Task: estimate the r2SCAN result for Ca at the bcc Mo Σ5 (310)[001] symmetric tilt GB (most stable site, solute coverage of 1 atom per 0.78 nm²).
Answer: r$_{min}$(Ca–Mo) measured from the solute 2.74 angstrom, Bader charge of solute Ca 1.12 e and Voronoi atomic volume of segregated Ca 19.2 Å^3